formula, space group, case, method, remark, result
fluorite-type PtSn2, "Fm-3m, #225", -, rev-vdW-DF2, -, "near-Fermi-level density of states (DOS, window half-width ≈ 0.4 eV) 0.376 states/eV per atom"
intermetallic Y6Zn5Sn, "C2/m, #12", "In_Zn center (site 2 of 3), 1 of 10 replaced", WC, -, "near-Fermi-level density of states (DOS, window half-width ≈ 0.4 eV) 0.734 states/eV per atom"
manganese copper germanide (Mn3Cu4Ge2), "P-62m, #189", "(10-10)-oriented surface, 12.0 Å thin film", r2SCAN+rVV10, -, "near-Fermi-level density of states (DOS, window half-width ≈ 0.2 eV) 0.377 states/eV per atom; spin polarization ratio near the Fermi energy -12.78 %; maximum site-projected spin moment 4.054 μ_B"
intermetallic CsNa4LiBi2, "P3m1, #156", -, GGA-PBEsol, -, ΔE_f -0.36 eV atom⁻¹
gallium aluminum nitride (GaAl4N5), "I-4, #82", "(100)-oriented surface, 13.9 Å thin film", rev-vdW-DF2, doubtful: it includes the strain energy of another functional's geometry, E_surf 4.24 J m-2
SnGe3Se3Te(11-20) slab, "R3m, #160", 10.1 Å thin film, BEEF-vdW, doubtful: it includes the strain energy of another functional's geometry, E_surf 0.31 J m-2
ScTaS4, P2/m, "sheet, 3 layers", HSE06+D3, -, cleaving energy 0.28 J m-2
strontium lead titanium oxide (SrPbTi6O14), "Pm, #6", -, r2SCAN0, doubtful: it includes the strain energy of another functional's geometry, mixing energy relative to PbTi3O7 and SrTi3O7 in the P21/m structure -0.973 meV per atom
intermetallic Ta3Mo, "I4/mmm, #139", -, r2SCAN+SOC, -, V/N 17.3 Å3/atom
FeOsIn6, Pmn21, -, GGA-PBEsol, doubtful: the gap is so narrow that the bands may be inverted, m_h* (harmonic average over directions) 0.949 m_e
neptunium selenide (Np2Se5), "P4_2/nmc, #137", "(001)-oriented surface, 15.5 Å thin film", r²SCAN, "doubtful: the cells may be in different spin or electronic states, so their differences needn't come from the stated change", electron work function 4.63 eV
Hf4Cr3C2N5, "R3m, #160", -, DFT-LDA, doubtful: it includes the strain energy of another functional's geometry, ΔE_f -1.42 eV atom⁻¹